Simulation summary

At the PBEsol level, the orthorhombic Co3Si(110) surface (Cmcm, orthorhombic) (14.2 Å thick layer) shows an E_surf of 2.46 J/m2. At the PBEsol level, the (11-20) surface of U2AsN2 (P-3m1) (3.8 Å film) shows a N(E) within ~0.2 eV of EF of 2.300 states/eV per atom, a spin polarization P close to the Fermi level of 96.75 % and a largest on-site spin moment of 1.109 Bohr magnetons.